First-principles data

As dangling bond (backed by two Ga and one As) with added OH near the interface of Al2O3 on As-terminated GaAs(001), in GaAs, 1.2 Å from the lower As-terminated GaAs(001)/Al2O3 interface (no. 2); HISS (remark: one site in one model; one charge is only metastable; a lower structure may be missing; the passivant also bonds to other atoms; the passivant doesn't stay bonded at the defect; the defect moves or rebonds away from this site; a nearby site is lower; a lower state of another sort isn't counted; its depth differs with its charge; the same calculation in HSE06 missed its lab check); transition level above valence band of GaAs (-1/-2): -0.96 eV
•As≡Ga3 dangling bond with an added Cl, near the interface of HfO2 on GaAs(110), 1.1 Å into GaAs from interface 2, the lower-side (110) GaAs–HfO2 interface; HSE06 (remark: one site in one model; one charge is only metastable; a lower structure may be missing; the passivant also bonds to other atoms; the passivant doesn't stay bonded at the defect; the defect moves or rebonds away from this site; a nearby site is lower; a lower state of another sort isn't counted; its depth differs with its charge; this method missed its lab check); transition level above valence band of GaAs (0/-1): -0.23 eV
H interstitial near the interface of fully strained In0.5Ga0.5P on GaAs(001), 0.4 Å into GaAs from interface 1, charge +1 configuration bonded to 1 P, charge -1 configuration bonded to 1 Ga; TASK (remark: one site in one model; a metastable level in HSE06; the same calculation in HSE06 missed its lab check); transition level above valence band of GaAs (+1/0): 1.21 eV